When the reaction MoO(CH3)Cl3* + H* → MoOCl3* + CH4* on Mo(111) is calculated with harmonic transition-state theory on optB88-vdW//rev-vdW-DF2 (remark: the same calculation in rev-vdW-DF2 missed its lab check on barriers; only an estimate, as no saddle converged; a reactant or product has no intact minimum; further bonds break past the saddle), the log10 of the site-normalized forward rate constant in s⁻¹ at unit coverages, 200 °C is 10.1, the log10 of the site-normalized forward rate constant in s⁻¹ at unit coverages, 300 °C is 10.8 and the log10 of the site-normalized forward rate constant in s⁻¹ at unit coverages, 400 °C is 11.3.
We ran B3LYP-D4/C-PCM with no outer waters on the aqueous species HfF7³⁻ (capped trigonal prismatic, singlet) and found that its shortest hafnium–fluorine bond length is 2.085 Å and its maximum Hf–F bond length is 2.115 Å.
When the dissociation of adsorbed SiH3Cl into adsorbed SiH2Cl and H on the Ni/Si-terminated NiSi(111) surface is calculated with harmonic transition-state theory on RPBE//rev-vdW-DF2 (remark: the saddle is mainly another motion than the bond's breaking), the common logarithm of the rate constant of the back reaction in s⁻¹ per site, at 300 °C and unit coverages is -0.3 and the log10 of the reactive sticking coefficient at 300 °C is -7.5.
When one K atom on free-standing monolayer 1H-MoTe2 with O in place of one Te of the upper face (where it lands from above) is calculated with r2SCAN+rVV10, the Bader effective charge of K, positive for electron loss is 0.88 e, the μ_K (Hirshfeld) is 0.00 Bohr magnetons, the total magnetic moment is 1 Bohr magnetons and the shortest K-O distance is 2.49 Å.